At the DFT (PBE) level, NiAs-type PbPt(11-20) shows a γ_surf of 0.7 J m-2.